tetragonal Sc₂RuNi(110) surface (space group P4/mmm, #123), film thickness 6.7 Å by r2SCAN meta-GGA → DOS near EF (about ±0.2 eV) 0.861 states/eV per atom
Pt₂In₃, slab cut parallel to the (0001) plane, approx. thickness 11 Å, Ga instead of the outermost In by HSE06 hybrid DFT → DOS near EF (about ±0.2 eV) 0.234 states/eV per atom
rhombohedral CoPdGe₂Si₂ (space group R3m, #160) by SG4 → DOS near EF (about ±0.2 eV) 0.256 states/eV per atom
tetragonal LaYBi (space group P4/nmm, #129) by BEEF-vdW → DOS near EF (about ±0.2 eV) 1.026 states/eV per atom
tetragonal Ga₂Sn₂Bi (space group I4/mmm, #139) by r2SCAN meta-GGA → DOS near EF (about ±0.2 eV) 0.558 states/eV per atom
monoclinic Ba₃Ga₂Si₄(110) surface (space group C2/m, #12), film thickness 7.9 Å by SOGGA → DOS near EF (about ±0.2 eV) 0.451 states/eV per atom
AuCu2NiSn2 (space group C2/m), (100) surface, 13.0 Å film by HSE06 hybrid DFT → DOS near EF (about ±0.2 eV) 0.328 states/eV per atom
orthorhombic AuSn(100) surface (space group Pnma, #62), film thickness 13.0 Å by r2SCAN meta-GGA (remark: doubtful) → DOS near EF (about ±0.2 eV) 0.364 states/eV per atom
tetragonal SrIn₈(100) surface (space group I4/mmm, #139), film thickness 19.6 Å by r2SCAN meta-GGA (remark: doubtful: the cells may differ in a second way, such as a distortion that only some of them made, so their differences needn't come from the stated change) → DOS near EF (about ±0.2 eV) 0.475 states/eV per atom
orthorhombic Ca₃Mg₂In₂(001) surface (space group Immm, #71), film thickness 10.5 Å by DFT (PBEsol) → DOS near EF (about ±0.2 eV) 0.661 states/eV per atom
trigonal Fr₂BiF₆(101̄0) surface (space group P3̄m1, #164), film thickness 11.4 Å by r2SCAN meta-GGA (remark: doubtful: the average over energy may be far from the value at the Fermi level itself, and can even change the other way) → DOS near EF (about ±0.2 eV) 0.575 states/eV per atom
hexagonal Nb₄InC₂Se(112̄0) surface (space group P6̄m2, #187), film thickness 6.5 Å by r2SCAN meta-GGA → DOS near EF (about ±0.2 eV) 0.615 states/eV per atom
cubic ZrPdNiSn(110) surface (space group F4̄3m, #216), film thickness 9.1 Å by DFT-LDA → DOS near EF (about ±0.2 eV) 0.728 states/eV per atom
tetragonal Sc₃Pd₂Zn (space group P4/mmm, #123) by DFT (PBEsol) → DOS near EF (about ±0.2 eV) 0.678 states/eV per atom
FeCoNi (space group Pnma), (001) surface, 7.4 Å film by r2SCAN meta-GGA → DOS near EF (about ±0.2 eV) 0.643 states/eV per atom, spin polarization near the Fermi level -37.89 %, maximum local spin moment 3.188 μB
tetragonal Pd₅Zn₄Al(110) surface (space group P4/mmm, #123), film thickness 8.8 Å by DFT (PBEsol) (remark: doubtful) → DOS near EF (about ±0.2 eV) 0.280 states/eV per atom
rhombohedral LaRuCo₂(112̄0) surface (space group R3m, #160), film thickness 6.2 Å by DFT (PBEsol) → DOS near EF (about ±0.2 eV) 1.334 states/eV per atom, spin polarization near the Fermi level -48.06 %, maximum local spin moment 1.396 μB
orthorhombic Au₃AgSn₂(100) surface (space group Cmcm, #63), film thickness 12.0 Å by r2SCAN+SOC → DOS near EF (about ±0.2 eV) 0.302 states/eV per atom
monoclinic La₂FeCoCGe₂ (space group Cm, #8) by DFT (PBEsol) → DOS near EF (about ±0.2 eV) 0.646 states/eV per atom, VRH shear modulus G 48.67 GPa, Young's modulus E in the Hill approximation 125.5 GPa, Poisson's ratio (Hill) 0.289, polycrystalline longitudinal sound velocity 4.713 km/s, transverse elastic wave velocity in the polycrystal 2.567 km/s
orthorhombic Au₃CuIn (space group Pmmn, #59) by r2SCAN+SOC → DOS near EF (about ±0.2 eV) 0.347 states/eV per atom
trigonal Sc₃As₂S(101̄0) surface (space group P3̄m1, #164), film thickness 6.5 Å by r2SCAN meta-GGA → DOS near EF (about ±0.2 eV) 0.880 states/eV per atom
tetragonal Ba₂SrMg (space group P4mm, #99) by DFT (PBEsol) → DOS near EF (about ±0.2 eV) 1.427 states/eV per atom, ⟨vF⟩ 2.506 10⁵ m/s, VRH shear modulus G 7.26 GPa, Young's modulus E in the Hill approximation 18.12 GPa, elastic stiffness constant C11 22.27 GPa, elastic stiffness constant C12 4.01 GPa
hexagonal Ti₄C₂SSe(112̄0) surface (space group P6̄m2, #187), film thickness 6.4 Å by r2SCAN+D3(BJ)-ATM → DOS near EF (about ±0.2 eV) 0.545 states/eV per atom
BaRhIn2 (space group Cmcm), (001) surface, 16.0 Å film by rMS-RPBEl → DOS near EF (about ±0.2 eV) 0.593 states/eV per atom
La2Cu2Ga (space group P4/mbm), (101) surface, 7.0 Å film by N12 → DOS near EF (about ±0.2 eV) 0.901 states/eV per atom
tetragonal TiW₄(101) surface (space group I4/m, #87), film thickness 8.6 Å by DFT (PBEsol) → DOS near EF (about ±0.2 eV) 0.855 states/eV per atom
cubic PoSe₃(001) surface (space group Im3̄m, #229), film thickness 14.7 Å by WC → DOS near EF (about ±0.2 eV) 0.599 states/eV per atom
monoclinic BaGaSnSb₃(010) surface (space group P2₁/m, #11), film thickness 6.7 Å by DFT (PBEsol) → DOS near EF (about ±0.2 eV) 0.414 states/eV per atom
Sc₃BC₃, slab cut parallel to the (110) plane, approximately 12 Å thick, indexed in the ordered unit cell, with Hf on the outermost Sc sites by HSE06 hybrid DFT → DOS near EF (about ±0.2 eV) 0.216 states/eV per atom
tetragonal PtNi₈(100) surface (space group I4/mmm, #139), film thickness 7.5 Å by DFT (PBEsol) → DOS near EF (about ±0.2 eV) 1.669 states/eV per atom, spin polarization near the Fermi level -79.91 %, maximum local spin moment 0.820 μB
tetragonal BaAuIn₂Si(100) surface (space group I4mm, #107), film thickness 9.2 Å by mBEEF → DOS near EF (about ±0.2 eV) 0.642 states/eV per atom
tetragonal MgNb₂Ir₃(110) surface (space group P4/mmm, #123), film thickness 8.2 Å by rVV10 (remark: doubtful) → DOS near EF (about ±0.2 eV) 0.697 states/eV per atom